Computed values

Within HISS, the carbon self-interstitial (C_i) in 4H-silicon carbide (net spin 1 μB at charge +1 and 2 μB at charge 0) (remark: the spin is unsure; such values missed their lab check) is found to have an emission width at 0 K (electron capture at charge +1) of 0.49 eV and an emission width at 0 K (hole capture at charge 0) of 0.46 eV.
Osmium incorporated on the hafnium sublattice (Os_Hf) in baddeleyite-type hafnium oxide (net spin 2 μB at charge +2 and 3 μB at charge +1) was studied in HSE06 (remark: a lower electronic state was found; such values missed their lab check), where its emission width at 0 K (electron capture at charge +2) equals 0.57 eV.
Interstitial Au in diamond cubic Si (Fd-3m) (net spin 1 μB at charge 0 and 0 μB at charge -1, in a metastable form at charge -1) was studied in DD-r²SCAN (remark: one charge is never the lowest (negative U); such values missed their lab check), where its emission width at 0 K (electron capture at charge 0) equals 0.04 eV and its emission width at 0 K (hole capture at charge -1) equals 0.04 eV.
Within DD-r²SCAN, Ge on Si's site next to a vacancy of N in β-Si3N4 (P63/m) (on the N site with 3 Si neighbours at a mean 1.74 Å, net spin 1 μB at charge -2 and 0 μB at charge -3, in a metastable form at charge -3) (remark: such values missed their lab check) is found to have an emission width at 0 K (hole capture at charge -3) of 0.57 eV.